mBEEF run on BiAlO₃, (001)-oriented slab, thickness t ≈ 10 Å (ordered-cell indices) finished: electron affinity (EA) = 4.01 eV
PBEsol run on Hf₆CuTe₂ (space group P6̄2m), (101̄0) facet, 6.5 Å thick film finished: DOS near E_F (about ±0.2 eV) = 1.444 states/eV per atom
HSE06 run on rock-salt InAs (space group Fm-3m), Si substituting for As, 1 in 16 finished: ΔE_sub = 1.33 eV
r²SCAN run on Cu₄In (space group Imma) finished: volume = 13.4 Å³ per atom
PBEsol run on Pd3Au4 (space group Immm), (010) surface, 9.8 Å film finished: surface energy γ = 1.63 J/m²
PBEsol run on SrPdP (space group I41md) finished: volume = 21.0 Å³ per atom
SevenNet-0 (machine-learned potential) run on Cs₂K₂CdP₂ (space group R3̄m) finished: elastic stiffness constant C44 = 5.86 GPa, ν_VRH = 0.307, polycrystalline longitudinal sound velocity = 2.531 km s⁻¹, polycrystalline transverse sound velocity = 1.336 km s⁻¹, Debye temperature from elastic constants = 127.5 K
rVV10 run on AgCoCl₃ (space group Cmc2₁) (remark: not the ground state) finished: formation enthalpy = -0.69 eV/atom
SevenNet-l3i5 (machine-learned potential) run on Ag5Zn2Ga4 (space group C2/m) (remark: without LO-TO splitting) finished: highest phonon wavenumber at q = 0 (without LO–TO splitting) = 178 cm⁻¹
EAM (force field) run on Pt₂AuAg₈ (space group C2/m) finished: G_VRH = 37.17 GPa, VRH Young's modulus = 101.2 GPa, ν_VRH = 0.361, polycrystalline longitudinal sound velocity = 3.564 km s⁻¹, polycrystalline transverse sound velocity = 1.663 km s⁻¹, Debye temperature from elastic constants = 219.9 K
r²SCAN run on BaRhCu₂ (space group R3m) finished: DOS near E_F (about ±0.4 eV) = 0.533 states/eV per atom
MS1 run on V₃B₂ (space group P4/mbm), In dopant on a vanadium site (In_V) (6-fold site), 1 of 18 replaced (remark: doubtful: it includes the strain energy of another functional's geometry) finished: ΔE_sub = 4.87 eV
HSE06 run on Ir3Rh (space group I4/mmm), (100) surface, 3.8 Å film (remark: doubtful: it includes the strain energy of another functional's geometry) finished: surface energy γ = 3.13 J/m²
PBEsol run on La₃Ru₂Zn₉ (space group C2/m), Ca dopant on a La site (Ca_La) (17-fold site), 1 of 6 replaced finished: DOS near E_F (about ±0.4 eV) = 0.628 states/eV per atom
r²SCAN run on BeZnS2 (space group I-42d), B substituting for Zn, 1 in 8 finished: cell length a = 5.125 Å, lattice constant c = 9.953 Å, ⟨d⟩ from the doped site to its 4 NNs = 2.041 Å, volume change per atom = -2.878 %
HISS+SOC run on Sc₂BiS (space group C2/m) finished: calculated bandgap = 0.00 eV